First-principles data

gas-phase reaction SiCl3(NH2) → SiCl2(NH2) + Cl by a collision-limit estimate on ωB97M-V//PBE0-D3(BJ) (remark: not checked against measurements) => log10 of an upper bound on the high-pressure rate constant in s⁻¹ (200 °C) -34.8, log10 of an upper bound on the high-pressure rate constant in s⁻¹ (300 °C) -25.7, log10 of an upper bound on the high-pressure rate constant in s⁻¹ (400 °C) -19.4
H at an interstitial site in amorphous In-Zn oxide (In:Zn = 5:1 at. ratio), mean of the samples by HSE06 (relaxed in HSE06) + transition-state theory with r2SCAN prefactors (remark: a learned potential made the glass; the activation energy is too high, to judge by measurements) => log10 of the defect's diffusivity in cm²/s (at 100 °C, Fermi level at the conduction band minimum, with trapping at charge -1) -17.4, log10 of the defect's diffusivity in cm²/s (at 200 °C, Fermi level at the conduction band minimum, with trapping at charge -1) -14.1, log10 of the defect's diffusivity in cm²/s (at 300 °C, Fermi level at the conduction band minimum, with trapping at charge -1) -11.9, log10 of the defect's diffusivity in cm²/s (at 400 °C, Fermi level at the conduction band minimum, with trapping at charge -1) -10.4
surface reaction Al(C$_2$H$_5$)I_ads → Al(C$_2$H$_5$)_ads + I_ads on Al$_3$Sc(111), Al/Sc termination by r2SCAN+rVV10//rev-vdW-DF2 (remark: this method puts whole depositions too far uphill) => reaction energy (each species adsorbed separately) -0.19 eV
P at the Ir/TaN coincidence phase boundary, (111) plane of Ir against the Ta-terminated (0001) plane of WC-type TaN, interfacial solute density of one atom per 1.02 nm², 16:13 surface cells in coincidence at 13.9°, TaN side strained by 2.7% and 2.7% by DFT (r2SCAN) (remark: this method missed its lab check; an idealized interface, with no sites tried inside the TaN; the host has moments that may be an artifact; the conductor would break within itself first) => Rice-Wang change in the work of separation per solute atom (negative if embrittling) (solute on the TaN fracture surface) -2.87 eV, change in the work of separation per area (solute on the TaN fracture surface) -0.45 J/m²
the first intermediate in the aqueous cleavage of the Hf-O bond of Hf(OH)3-OHf(OH)3 (a cluster model of HfO2) by H2PO4⁻, 3 further explicit waters, etchant at 1 mol/L, a path on which the metal first binds the new group; at this point: with the bond whole and a new group other than water on the metal by ωB97M-V/SMD//B3LYP-D4 => Hf-O Wiberg bond order (bond to the leaving group) 0.88, intrinsic atomic orbital charge on the central Hf 1.71 e, intrinsic atomic orbital charge on the leaving O -0.84 e
SiO$_2$ on a 4H-SiC(11-20) substrate, Si atom (bonded to 3 O at 1.60 to 1.85 Å and 1 C at 1.82 Å; 2.7 Å from the defect's centre; 0.6 Å into the amorphous SiO2 from the interface) at an O vacancy (charge +1; spin moment 1 μB; 0.6 Å into the amorphous SiO2 from the interface) in a stack by hybrid DFT (HSE06) (remark: one small model of the interface) => intrinsic-atomic-orbital (IAO) charge of Si (ground state) 1.63 e
Ti(HCl)(NH2)Cp adsorbed on N/Ti-terminated TiN(100) by rev-vdW-DF2 (remark: some starts fell apart, so it may be short-lived) => longest C-C bond length within the adsorbate 1.55 Å, Ti-Cl bond length within the adsorbate 2.45 Å, Cl-H bond length within the adsorbate 1.41 Å, Ti-N bond length within the adsorbate 2.06 Å
lone manganese (Mn) atom on free-standing monolayer hexagonal BN with a single B vacancy whose 3 surrounding atoms are O-substituted, landing site, 71 atoms in the sheet supercell by r2SCAN+rVV10 => highest filled level relative to the vacuum (on the atom's side) -3.46 eV, lowest empty level relative to the vacuum (on the atom's side) -1.99 eV